First-principles data

Q: What does RPBE on rescaled r²SCAN geometries give for (001) cleavage through a layer of substitutional Nb on Mo sites in molybdenum disilicide (I4/mmm) (C11b structure, 2.44 Nb per nm² or 1 per 4 primitive cells of the plane, charge-neutral cell, cleaved between atomic planes 1.33 Å apart, Si-terminated on both sides) (remark: not checked against measurements)?
A: The change in the rigid work of separation per Nb atom (from the pure crystal's) is -0.10 eV, the peak traction (in rigid separation, estimated at r2SCAN's peak opening) is 31.6 GPa and the relative change in the peak traction (from the pure crystal's, estimated at r2SCAN's peak opening) is -1.9 %.

Task: estimate the r²SCAN-D4/SMD//B3LYP-D4 result for aqueous-phase oxidative attack of H$_2$O$_2$ on the Ge–Ge bond of a GeH$_2$(GeH$_3$)-GeH$_3$ cluster representing germanium (no additional explicit waters, 1 M etchant, concerted oxidation) (remark: this method missed its lab check; a closed shell was kept, though an open one is lower).
Answer: Gibbs energy of the transition state relative to the separated reactants (2 Ge-O bonds form, Ge-Ge breaks, O-O breaks and H transfer, 25 °C) 114.3 kJ/mol

Task: estimate the PBEsol on r²SCAN geometries result for the recoil ejection of AlCl from the surface of initially bare Al(100), then modified (added Cl: 3.1 per nm²) (kick along the outward normal to the group fragment of 1 Al and 1 Cl as a whole, which has 1 Al-Al and 2 Al-Cl bonds to the surface and whose Al lies 1.87 Å below the highest atom, 1.27 nm² cell at 0 K) (remark: the same calculation in r2SCAN missed its lab check on differences between elements' cohesive energies).
Answer: frozen-atom removal energy (to take neutral fragment of 1 Al and 1 Cl far away with every atom frozen) 2.95 eV

Task: estimate the G0W0@ωB97X-D3(BJ)//ωB97X-D3(BJ) result for gaseous CoCl(OH) (name: chloro(hydroxo)cobalt) (remark: not checked against measurements).
Answer: binding energy of occupied level 19 (counted from the highest, with levels of like energy grouped) 30.6 eV

Q: What does PBEsol ΔSCF on r²SCAN+rVV10 geometries give for a C atom (in C8H24N4Ta; bonded to 3 H and N; C-N 1.47 Å; one of 6 alike) of the adsorbed product of the step Ta(NMe2)5 → Ta(NMe2)4* + NMe2* on bare anatase TiO2(101) (coverage 0.86 per nm²) (remark: its lab check passed, but had no case like this; the product may have lower forms)?
A: The core-level C 1s binding energy (from the vacuum level of the adsorbate-free surface, calibrated to one measured line) is 290.70 eV.

Q: What does transition-state theory on RPBE//r²SCAN+rVV10 give for the ligand transfer F* + AlCl2(CH3) → Cl* + AlFCl(CH3), which hands Cl to a top Si atom (originally bonded to 3 N and 1 F) on (0001) face of beta-Si$_3$N$_4$ bearing 6.0 fluorine atoms and 6.0 NH per square nanometer (1.50 nm² surface cell) (remark: r2SCAN+rVV10 missed its lab check on barriers; a higher saddle may lie on the way; a lower path may exist)?
A: The log10 of the rate of crossing the barrier in s⁻¹ (from the gas at 1 Torr, per free site, 150 °C) is -19.8, the log10 of the rate of crossing the barrier in s⁻¹ (from the gas at 1 Torr, per free site, 250 °C) is -16.0 and the log10 of the rate of crossing the barrier in s⁻¹ (from the gas at 1 Torr, per free site, 350 °C) is -13.4.

Q: What does DD-r²SCAN give for a chromium atom occupying an indium lattice site in ZB indium(III) phosphide (most stable configuration of each charge state)?
A: The relaxation volume (charge -1, Fermi level at the valence band top) is -8.0 Å³, the relaxation volume (charge -1, Fermi level at the conduction band bottom) is -22.1 Å³, the slope of the formation energy with tensile biaxial strain in the (001) plane (charge -1, Fermi level at the valence band top, minimum over orientations) is -26 meV/%, the slope of the formation energy with tensile biaxial strain in the (001) plane (charge -1, Fermi level at the valence band top, maximum over orientations) is 62 meV/%, the slope of the formation energy with tensile strain under uniaxial stress along [110] (charge -1, Fermi level at the valence band top, minimum over orientations) is -13 meV/% and the slope of the formation energy with tensile strain under uniaxial stress along [110] (charge -1, Fermi level at the valence band top, maximum over orientations) is 31 meV/%.

Q: What does HSE06 (partly with r²SCAN force constants) + T-matrix and Boltzmann transport give for W on Al's site in wurtzite AlN (P63mc) (charge +2, 1 unpaired electron, no free-carrier scattering, 1e20 defects/cm³) (remark: the same calculation in r2SCAN missed its lab check on dopants that give free carriers; the defect's scattering is probably a little low; leaves out scattering by the defect's spin or reorientation; from a small supercell, whose images affect the defect strongly; the force constants are rough)?
A: The mean phonon-defect scattering rate (2 THz) is 25 ns⁻¹, the mean phonon-defect scattering rate (3 THz) is 400 ns⁻¹, the mean phonon-defect scattering rate (4 THz) is 250 ns⁻¹, the mean phonon-defect scattering rate (6 THz) is 120 ns⁻¹, the mean phonon-defect scattering rate (8 THz) is 120 ns⁻¹ and the mean phonon-defect scattering rate (12 THz) is 160 ns⁻¹.

Q: What does rev-vdW-DF2 give for the reaction Si2H6* → 2 SiH3* on Ni-terminated δ-Ni2Si(100) (axes b < a < c) precovered with 5.7 CO per nm² (surface cell area 1.05 nm²) (remark: this method missed its lab check on clean surfaces' barriers; an adsorbate has partly split; it may split as it lands; the layer rearranges into a higher form than its reference, and a lower one may exist)?
A: The activation barrier from the adsorbed reactant is 0.32 eV.

Q: What does PBEsol on HSE06 geometries give for an interstitial hydrogen atom adjacent to a zinc atom occupying a gallium lattice site in beta-gallia (charge +1, spin 1/2, on the Ga site with 4 O at a mean 1.84 Å, about C1 symmetry, nucleus: Ga with 4 O at 1.81 to 1.86 Å, 3.3 Å from the atom with the most spin) (remark: the isotropic part lacks core polarization)?
A: The isotropic ⁶⁹Ga hyperfine coupling a is -28.6 MHz and the axial ⁶⁹Ga hyperfine coupling b (A∥ = a + 2b) is 0.77 MHz.

Task: estimate the DD-r²SCAN + one-dimensional multiphonon theory with HSE06 coupling result for a silicon vacancy in zirconium orthosilicate (I4$_1$/amd) (total magnetic moment 1 μB for q = -1 and 0 μB for q = -2, metastable configuration at q = -2) (remark: one charge is never the lowest (negative U); one vibration describes it poorly; the repulsion is overstated; depends on where the coupling is taken; such values missed their lab check badly, and real capture can be far faster).
Answer: direct multiphonon capture cross-section at 300 K (electron capture at charge -1) 2e-22 cm²

Q: What does DFT-LDA give for AlN (wurtzite), Ca content 8.33% and Zr content 8.33% of cation sites (film orientation (0001), -2% biaxial strain, single quasi-random Al$_{40}$Ca$_4$Zr$_4$N$_{48}$ supercell, lowest unconstrained path located for switching 48 formula units) (remark: not checked against measurements)?
A: The switching barrier is 79.8 meV per formula unit.

Task: estimate the ωB97X-D3(BJ) result for the gas-phase protolysis SiH2FN(CH3)2 + HF → SiHF2N(CH3)2 + H2.
Answer: Si-F distance (new bond in the first product) 1.60 Å, Si-F Mayer bond order (new bond in the first product) 1.12, Hirshfeld charge on the Si in the first product 0.52 e, H-H distance (new bond in the second product) 0.76 Å and H-H Mayer bond order (new bond in the second product) 1.00

Task: estimate the ωB97M-V//ωB97X-D3(BJ) result for the gas-phase dissociation Pd(OH)(hfac)⁻ → Pd(OH)⁻ + hfac (hfac: hexafluoroacetylacetonato) (remark: not checked against measurements).
Answer: dissociation energy at 0 K 4.55 eV

Task: estimate the r²SCAN on r²SCAN+rVV10 geometries result for the reaction Zn-O + H2 → Zn-H + H-O of one molecule with one Zn-O bond in a-InGaZnO$_4$ (one site picked for a low TS, d(Zn–O) = 2.05 Å, CN(attacked Zn) = 4 O, CN(leaving O) = 2 Ga + 2 Zn, angles to the bond at O = 99°, 113°, 126°) (remark: not checked against measurements; a learned potential made the glass; the search is unsure in glasses with a metal).
Answer: energy of the molecule beside the bond before it reacts (relative to the free gas and the empty glass) 0.02 eV

Q: What does HSE06 ΔSCF on r²SCAN geometries give for an O atom (of a hydroxyl; neighbours Ga at 1.95 Å (which has 4 O), In at 2.33 Å (6 O), In at 2.34 Å (6 O); H at 0.978 Å; 0.98 Å from the defect) at an O vacancy holding two H (charge +2; as one H on metal and a hydroxyl; the missing O was bonded to 4 In; nearest metals In at 2.1 Å, In at 2.2 Å, In at 2.5 Å, In at 2.6 Å and Ga at 3.6 Å) in a-In-Ga-O (cation ratio In:Ga = 2:1) (remark: a learned potential made the glass; without the cell's charged background, about 0.2 eV higher per unit of positive charge)?
A: The core-level O 1s binding-energy shift (relative to its element's mean in the defect-free film) is 1.91 eV.

Q: What does HSE06 hybrid DFT give for a hafnium vacancy adjacent to silicon on the hafnium site in hafnium orthosilicate (I4$_1$/amd) (most stable configuration of each charge state) (remark: the supercell may bias an open shell's anisotropy; not checked against measurements)?
A: The lowest principal value of the elastic dipole (positive if it expands the crystal) (charge -1, Fermi level at the valence band top) is 2.1 eV, the middle principal value of the elastic dipole (positive if it expands the crystal) (charge -1, Fermi level at the valence band top) is 11.6 eV and the highest principal value of the elastic dipole (positive if it expands the crystal) (charge -1, Fermi level at the valence band top) is 23.4 eV.

Task: estimate the ωB97X-D3(BJ) result for the gas-phase abstraction Ni(tmeda)Cl$_2$ + OH → Ni(CH$_3$N(CH$_2$)CH$_2$CH$_2$N(CH$_3$)CH$_3$)Cl$_2$ + H$_2$O (tmeda: tetramethylethylenediamine).
Answer: C-H distance (reacting bond in the first reactant) 1.10 Å, C-H Mayer bond order (reacting bond in the first reactant) 0.94, Hirshfeld charge on the Ni in the first reactant 0.28 e and Hirshfeld charge on the C at the reaction site in the first reactant -0.06 e

Q: What does PBEsol ΔSCF on r²SCAN+rVV10 geometries give for a surface Ru atom (bonded to 9 Ru, and to 2 C of the adsorbate; 0.1 Å above the adsorbate-free surface's top heavy atom; one of 2 alike) beside intact adsorbed RuCp2 on clean Ru(0001) surface (at a coverage of 0.99/nm²) (remark: its lab check passed, but had no case like this; partly dissociated, with a bond stretched by over 18%)?
A: The core-level Ru 3d5/2 binding energy (from the Fermi level, calibrated to one measured line) is 279.75 eV and the core-level Ru 3d5/2 binding-energy shift (relative to the substrate's own line) is -0.25 eV.

Q: What does optB88-vdW//rev-vdW-DF2 give for NO adsorbed on Si-terminated HfSi(210) (axes b < c < a) (remark: the same calculation in rev-vdW-DF2 missed its lab check on binding energies)?
A: The harmonic free energy of adsorption at 10 Pa (200 °C) is -2.11 eV, the harmonic free energy of adsorption at 10 Pa (300 °C) is -1.85 eV and the harmonic free energy of adsorption at 10 Pa (400 °C) is -1.59 eV.

Task: estimate the GGA-PBEsol result for the band of the antisymmetric C-H stretch of CH3 bonded to Si (4 modes per cell) at the reacting site after the step O-H* + SiMe3(OMe) → O-SiMe2(OMe)* + CH4 on alpha-cristobalite SiO$_2$ (101) surface carrying 4.9 × 10¹⁴ single silanols/cm² (cell area 1.6 nm²) (remark: not checked against measurements; the product may have lower forms; rough, from few k-points).
Answer: infrared intensity (per cell, summed over both in-plane directions) 11 km/mol

Task: estimate the optB88-vdW//rev-vdW-DF2 result for Si$_3$H$_8$* → SiH$_3$SiH$_2$SiH$_2$* + H* on NiSi(111) (Ni/Si-terminated) with 1.3 nm⁻² of preadsorbed N,N'-diisopropylacetamidinate (1.54 nm² cell, iPr-amd: N,N'-diisopropylacetamidinate) (remark: not checked against measurements; an adsorbed state may be short-lived; only a state on top of the layer, and a chemisorbed one may have been missed; it may split as it lands).
Answer: reaction energy (each species adsorbed separately) -1.07 eV

Task: estimate the ωB97X-D3(BJ) result for the insertion reaction ReCl$_5$ + SiF$_2$ → Re(SiClF$_2$)Cl$_4$ in the gas phase.
Answer: Hirshfeld charge on the Re in the product 0.37 e and Hirshfeld charge on the Si in the product 0.39 e

Task: estimate the r²SCAN+rVV10 on rescaled r²SCAN geometries result for Cl trapped at a vacancy of Nb in NbAl3 (I4/mmm) (remark: not checked against measurements).
Answer: log10 of the vacancies per host atom needed to trap half of the Cl (100 °C) -64.9, log10 of the vacancies per host atom needed to trap half of the Cl (400 °C) -36.0 and log10 of the vacancies per host atom needed to trap half of the Cl (800 °C) -22.5